| Compound | Space group | Case | Method | Electron work function [eV] |
|---|---|---|---|---|
| tetragonal BaMg₉Ag₂ | #141 | (110) face | r²SCAN | 3.13 |
| CePd2Sn2 | P21/m | (103) surface | r²SCAN | 4.05 |
| orthorhombic V₄P₃ | #63 | (001) face | r²SCAN | 4.73 |
| orthorhombic Y₂Ge | #62 | (201) face | r²SCAN | 3.34 |